| compound | space group | system | functional | remark | result |
|---|---|---|---|---|---|
| hexagonal W₂MoN₃ | P6̄m2, #187 | - | PET-MAD-S 1.6 (machine-learned potential) | - | lowest optical phonon at the zone centre (negative if imaginary) 65.59 cm⁻¹ |
| tetragonal Mg₆RhAg (100) | I4/mmm, #139 | film thickness 6.8 Å | DFT (r2SCAN) | doubtful | density of states within about 0.2 eV of the Fermi level 0.322 states/eV per atom |
| LaPdAs | P63/mmc | (11-20) surface, 8.7 Å film | DFT (PBEsol) | doubtful: the gap is so narrow that the bands may be crossed or inverted | calculated band gap 0.11 eV |
| rhombohedral ZnMoF₆ (112̄0) | R3̄, #148 | film thickness 5.2 Å | r²SCAN+rVV10 | - | electron affinity 4.42 eV |